{"compound": "Ag2HgSiSeTe3", "space_group": "Cm", "method": "HSE06", "shortest distance between two atoms [Å]": 2.261}